First-principles data

compound; system; functional; remark; electron affinity [eV]
Mg2SnSe6O; two-dimensional crystal; r2SCAN+D3(BJ); doubtful; 4.61
ZrSSe; two-dimensional crystal; PW91; -; 5.39
BiSb3Se2Te4; two-dimensional crystal; PBE; -; 4.44
CaH4ZnO4; two-dimensional crystal, biaxial in-plane strain ε = +0.5%; rev-vdW-DF2; -; 1.04
PbSnS2; two-dimensional crystal; WC; doubtful; 3.47
Sb2Se2Te; two-dimensional crystal; LDA; doubtful; 4.82
CuBr; two-dimensional crystal, fixed CuI cell; LDA; -; 3.35
BiSbS3; two-dimensional crystal; PBEsol; -; 5.23